Crystal & Symmetry & Theory & States at Fermi level with spin-orbit coupling [per eV per atom] \\
\hline
tetragonal Au$_{5}$SnGe & P4/mmm & r²SCAN & 0.34 \\